- InMg4SbTe4 (space group C2221): HSE06 calculated band gap E_g 1.95 eV
- Y2Zr5O13 (space group P1), interstitial He: r2SCAN He-induced change in net cell magnetic moment (one atom added) 0.00 μB
- Ni2TiZr2 (space group Pnnm), (1 2 0) surface plane, NM calculation: r2SCAN surface energy σ 1.97 J/m²
- In3AgP2Se2 (space group P-4m2): HSE06+D3 calculated smallest direct band-gap energy E_g,dir 1.06 eV, calculated fundamental gap including spin–orbit effects 1.01 eV, ρ_calc 5.40 g/cm^3, energy above the convex hull of competing phases 11 meV per atom
- MoSi2 (space group Pnma), (102) surface: r2SCAN E_vac − E_F 4.53 eV; vs observed: MoSi2 (I4/mmm): work function = 4.73 eV
- MoO3 (space group P213): r2SCAN ρ_calc 3.47 g/cm^3, energy above the convex hull of competing phases 28 meV per atom, cohesive energy (E_coh) 5.58 eV/atom; vs observed: MoO3 (Pnma): density = 4.7 g/cm³ (given as relative density); MoO3 (rhombic, Pnma): cohesive energy = 5.5367 eV per atom (0 K)
- GaZr4Sb (space group P-6m2), (0001) surface plane: r2SCAN surface energy σ 1.55 J/m²
- CuNi3Dy3 (space group Cmcm): r2SCAN (remark: 4f levels left out) calculated band gap E_g 0.00 eV